Formula & System & Theory & Remark & Result \\
\hline
Ru(0001), with a full layer of H in fcc hollows & P atom (bonded to 3 Cl, and to Ru of the surface) of intact adsorbed PCl3, coverage 0.99 per nm² & RPBE ΔSCF on r2SCAN+rVV10 geometries & its lab check passed, but had no case like this & core-level P 2p3/2 binding energy (from the Fermi level, calibrated to one measured line) 132.25 eV \\
bare GaAs(110) & P atom (bonded to 3 H, and to Ga of the surface) of intact adsorbed PH3, coverage 0.74 per nm² & r2SCAN ΔSCF on r2SCAN+rVV10 geometries & its lab check passed, but had no case like this & core-level P 2p3/2 binding energy (from the vacuum level of the adsorbate-free surface, calibrated to one measured line) 136.42 eV \\